Within harmonic transition-state theory on rev-vdW-DF2, the splitting of surface-bound AlH3(N(CH3)3) into surface-bound AlH3 and N(CH3)3 fragments on the (0001) face of ruthenium (remark: this method missed its lab check on barriers; it probably has a faster way to split) is found to have a log10 of the forward rate constant in s⁻¹ (200 °C) of 0.0, a log10 of the forward rate constant in s⁻¹ (300 °C) of 2.5, a log10 of the forward rate constant in s⁻¹ (400 °C) of 4.2, a log10 of the backward rate constant in s⁻¹ (300 °C, per site at unit coverages) of 6.8 and a log10 of the reaction probability per collision from the gas (300 °C) of 0.0.
the reaction Rh(EtCp)(cod)* + O* → Rh(cyclo[CH2CH2CHCHCH2CHCHCH])(EtCp)* + OH* on Rh(111) (cod: 1,5-cyclooctadiene) was studied in harmonic transition-state theory on optB88-vdW//rev-vdW-DF2 (remark: the same calculation in rev-vdW-DF2 missed its lab check on barriers), where its log10 of the forward rate constant in s⁻¹ (200 °C, per site at unit coverages) equals 0.0, its log10 of the forward rate constant in s⁻¹ (300 °C, per site at unit coverages) equals 2.2, its log10 of the forward rate constant in s⁻¹ (400 °C, per site at unit coverages) equals 3.7 and its log10 of the backward rate constant in s⁻¹ (300 °C, per site at unit coverages) equals -9.6.
Within harmonic transition-state theory on r²SCAN+rVV10//rev-vdW-DF2, the surface reaction SiH4(ads) + F(ads) → SiH3(ads) + HF(ads) on Mo(110) bearing 7.1 preadsorbed F per nm² (slab area 1.12 × 10⁻¹⁴ cm² per cell) (remark: the same calculation in rev-vdW-DF2 missed its lab check on clean surfaces' barriers; the layer rearranges into a higher form than its reference, and a lower one may exist; an adsorbed state may be short-lived; it may split as it lands; only an estimate, as no saddle converged) is found to have a log10 of the forward rate constant in s⁻¹ (200 °C, per site at unit coverages) of -3.4, a log10 of the forward rate constant in s⁻¹ (300 °C, per site at unit coverages) of -0.4 and a log10 of the forward rate constant in s⁻¹ (400 °C, per site at unit coverages) of 1.7.